WTaS4 [P-6m2, no. 187], La_Ta, 1 in 4 by PBE+D3(BJ) -> substitutional energy 2.27 eV